According to PW91, ordered In0.2Ga0.2Al0.6As(11-20) surface (R3m, #160) (6.2 Å thick layer) has a theoretical minimum direct band gap of 0.513 eV.